Calculated properties

W-Ir-Pt compound W2IrPt (Pmm2), ε_biax = -2.25% in the (100) plane, all other strains zero; GGA-PBEsol; calculated band-gap energy 0.00 eV
Sn2CGe (Pm), at a pressure of 6 GPa; PW91 (remark: doubtful); near-Fermi-level density of states (DOS, window half-width ≈ 0.2 eV) 0.374 states/eV per atom
magnesium zinc oxide (Mg3ZnO4) (R-3m); revPBE+D3(BJ); mean atomic volume 9.6 Å³/atom
GeSi5N8 (Pm), -1.5% uniaxial strain along [010]; GGA-PBE; E_strained − E_unstrained 3.778 meV/atom; σ (uniaxial, tension positive) -7.274 GPa
SnSi3 (P-4m2), +1.8% shear strain between [100] and [001]; GGA-PBE; calculated band-gap energy 0.19 eV
Mg-Pt-In compound MgPt2In3 (R3m); PET-OMat-S (machine-learned potential); bulk modulus B 84 GPa
tantalum molybdenum nitride (TaMoN2) (Imm2); LAK (remark: doubtful: it includes the strain energy of another functional's geometry); ΔE_f -0.81 eV atom⁻¹
Al2B3N5 (C2); GGA-PBE (remark: doubtful: it includes the strain energy of another functional's geometry); ΔE_f -1.04 eV atom⁻¹